| crystal | space group | system | functional | remark | result |
|---|---|---|---|---|---|
| second intermediate in the aqueous oxidation of the Ge-Ge bond of Ge(OH)3-GeH3 (a cluster model of germanium) by peracetic acid with HF | - | 3 further explicit waters, etchant at 1 mol/L, its parts already together, multistep oxidation; at this point: adduct | ωB97M-V/SMD//B3LYP-D4 | - | Ge-Ge Wiberg bond order (bond to the leaving group) 0.90; intrinsic atomic orbital charge on the central Ge 1.37 e; intrinsic atomic orbital charge on the leaving Ge 0.29 e; Ge-F Wiberg bond order (new bond) 0.60 |
| wurtzite aluminum nitride | P6<sub>3</sub>mc | pair made of Ge incorporated on the Al sublattice and a vacant N site, charge -3, spin 1/2, about Cs symmetry, nucleus: Al with 3 N at 1.91 to 1.92 Å and 1 Ge at 2.37 Å, 2.37 Å from the atom with the most spin | HSE06 | - | quadrupole coupling eQVzz/h of ²⁷Al -4.73 MHz; field-gradient asymmetry η 0.34; net spin on the atom (in its Voronoi cell) 0.029 electrons; net s spin on the atom (in its PAW sphere) -0.002 electrons; net p spin on the atom (in its PAW sphere) -0.001 electrons; net d spin on the atom (in its PAW sphere) 0.004 electrons |
| initially unpassivated rhodium (100) surface with iodine adsorbed to an areal density of 10.5 atoms/nm² | - | 1.15 nm² surface cell | r2SCAN+rVV10 | a rebuilt layer, which a real surface needn't reach; its electronic state is in doubt; r2SCAN+rVV10's magnetism here may be an artefact | mean Bader charge (added I bonded to 4 Rh) 0.06 e; mean I-Rh bond length (added I bonded to 4 Rh) 2.669 Å |
| amorphous In-Ga-Zn-O (In:Ga:Zn = 2:1:3) | - | O atom (bonded to 2 In and 2 Zn; 3.69 Å from the defect) at interstitial H (charge -1; as a hydroxyl; nearest metals Zn at 2.1 Å, Zn at 2.3 Å, Zn at 2.4 Å, In at 2.5 Å and In at 2.7 Å) | LAK on r2SCAN geometries | such values missed their lab check; a learned potential made the glass; the structure isn't a minimum in HSE06; metals trap two of the electrons, and in HSE06 such forms are almost never as stable as charge +1; includes a lasting rearrangement of the glass | quadrupole coupling C_Q of ¹⁷O 3.31 MHz |
| the aqueous cleavage of the Si-N bond of Si(NH2)(OH)2-NH2 (a cluster model of silicon nitride) by H3PO4 with H3O⁺ | - | 3 further explicit waters, etchant at 1 mol/L, its parts already together, associative path | r2SCAN-D4/SMD//B3LYP-D4 | this method missed its lab check; ωB97M-V's Si-N barriers are far below those from measured etch rates | Gibbs energy barrier at 25 °C (largest rise from the reactants or any minimum reached first) 33.4 kJ/mol; log10 of the Eyring rate per bond in s⁻¹ (25 °C, 1 mol/L of preassociated etchant) 6.9 |
| model 3 of the SiO<sub>2</sub>/Si(001) interface | - | Si atom (bonded to 1 O at 1.64 Å, 1 N at 1.71 Å and 2 Si at 2.29 to 2.34 Å; bonded to the added N; 2.5 Å into the Si from the interface) at a regular Si-Si bond with added NH (charge 0; 1.2 Å into the Si from the interface) in a stack | PBEsol ΔSCF on HSE06 geometries | atoms' shifts narrowly missed their lab check; one small model of the interface; the frozen core made Si's shifts 12% too large in test molecules | core-level Si 2p binding-energy shift (relative to the mean line inside the Si without the defect) 0.88 eV; initial-state part of the Si 2p shift (relative to the mean line inside the Si without the defect) 0.27 eV; final-state (screening) part of the Si 2p shift (relative to the mean line inside the Si without the defect) 0.61 eV |
| amorphous ZnSnO3 | - | reaction Sn-O + H2 → Sn-H + H-O of one molecule with one Sn-O bond, at one 2.11 Å bond picked for a low transition state, with the attacked Sn bonded to 6 O, and the leaving O to 1 Zn and 2 Sn at angles of 116° and 133° to the bond, in the product | r2SCAN+rVV10 | a learned potential made the glass; other bonds change too; reducing the cations instead may be far more favourable; the molecule falls apart with no barrier | Bader charge of the attacked Sn 2.40 e; Bader charge of the leaving O -1.29 e; Bader charge of the molecule's attacking H -0.39 e; Bader charge of the transferred H 0.62 e |
| C-type yttrium oxide | - | pair made of Ca incorporated on the Y sublattice and interstitial H, charge 0, C1 symmetry, local vibrational mode: the 3rd highest of 3, a bend or wag of H across its bond to O | r²SCAN | - | isotope shift of the harmonic wavenumber (¹⁸O in place of ¹⁶O at an O 0.98 Å from the defect's H) -1.4 cm-1 |
| reaction Ru(tmm)(CO)3* → Ru(CH2C(CH)CH2)(CO)3* + H* on Al-terminated RuAl(100) precovered with 14.9 Al per nm² | - | 1.61 nm² cell, tmm: trimethylenemethane | r2SCAN+rVV10//rev-vdW-DF2 | the same calculation in rev-vdW-DF2 missed its lab check on clean surfaces' barriers; the surface itself rearranges; an adsorbed state may be short-lived; the layer is metastable; a lower path, on which other bonds change too, may exist | activation barrier from the adsorbed reactant 2.55 eV |
| non-crystalline In-Zn oxide of metal composition In:Zn = 1:2 | - | nearest metal to an H on metal at interstitial H (charge -1) | HSE06 ΔSCF on r2SCAN geometries | not checked against measurements; a learned potential made the glass; some sites may ionize in a larger cell; some sites aren't minima in HSE06; some sites include a lasting rearrangement of the glass; most sites probably have a lower form | scatter (1σ) of the core-level Zn 2p binding-energy shift (over 24 sites where that is Zn) 0.23 eV |
| non-crystalline Ga-Zn oxide of metal composition Ga:Zn = 1:1 | - | O atom (bonded to 2 Ga and 1 Zn; 2.85 Å from the defect) at an O vacancy holding one H (charge -1; as H on metal; the missing O was bonded to 2 Ga and 1 Zn; nearest metals Zn at 1.7 Å, Ga at 1.7 Å, Ga at 2.1 Å, Zn at 3.4 Å and Ga at 3.5 Å) | HSE06 on r2SCAN geometries | such values missed their lab check; a learned potential made the glass; metals trap two of the electrons | quadrupole coupling C_Q of ¹⁷O 5.44 MHz |
| OH-terminated MgO(111) with a bridging OH density of 13.1 nm⁻² | - | Cl atom (bonded to Mo; one of 2 alike) of intact adsorbed MoO2Cl2, adsorbed at a surface density of 1.09 × 10¹⁴ per cm² | HSE06 ΔSCF on r2SCAN+rVV10 geometries | its lab check passed, but had no case like this; a bond of the surface opens; less sure, as electrons probably drifted into a level that the hole pulls down | core-level Cl 2p3/2 binding energy (from the vacuum level of the adsorbate-free surface, calibrated to one measured line) 201.79 eV |
| P on C's site with added H near the interface of SiO2 on 4H-SiC(11-20) | - | 2.1 Å into the 4H-SiC from interface 1 | r²SCAN | one site in one model; not checked against measurements | binding energy (positive if bound) relative to a free H atom (charge 0 before and after) 2.42 eV; binding energy (positive if bound) relative to a free H atom (charge -1 before and after) 0.85 eV; binding energy (positive if bound) relative to a free H atom (Fermi level at mid-gap of 4H-SiC) 2.42 eV; binding energy (positive if bound) relative to a free H atom (Fermi level at the CBM of 4H-SiC) 1.76 eV |
| θ-alumina | C2/m | pair made of N incorporated on the O sublattice and a vacant O site, charge 0, spin 1/2, on the O site with 3 Al at a mean 1.83 Å and the O site with 4 Al at a mean 1.93 Å, about Cs symmetry, nucleus: O with 3 Al at 1.75 to 1.87 Å, 3.41 Å from the atom with the most spin, mean of 2 alike | r2SCAN on HSE06 geometries | this charge is never the stable one | quadrupole coupling eQVzz/h of ¹⁷O 3.85 MHz; net spin on the atom (in its Voronoi cell) 0.018 electrons |
| WSe2 | - | recoiling W atom, 2H polytype, bonded to 6 Se, 150-atom cell at 0 K, at r2SCAN+rVV10's lattice, kicked along [-1 0.5 0.5 0.29], 24° from pointing at a bonded neighbour, on a line that passes 1.0 Å from the Se atom 2.3 Å ahead, one trajectory after a recoil of 35.7 eV | r2SCAN molecular dynamics | - | distance of the struck atom from its site (at 1056.88 fs) 5.30 Å; distance of the struck atom from its site (at 1589.38 fs) 3.42 Å |
| (0001) surface of β-Si<sub>3</sub>N<sub>4</sub> with NH<sub>2</sub> and NH coverages of 6.0 and 6.0 nm⁻² | - | C atom (in C6H18N3Si; bonded to 3 H and N; one of 6 alike) of the adsorbed product of the step N-H* + SiH(NMe2)3 → N-Si(NMe2)3* + H2, adsorbed at a surface density of 0.67 × 10¹⁴ per cm² | PBEsol ΔSCF on r2SCAN+rVV10 geometries | its lab check passed, but had no case like this; the product may have lower forms | core-level C 1s binding energy (from the vacuum level of the adsorbate-free surface, calibrated to one measured line) 289.99 eV |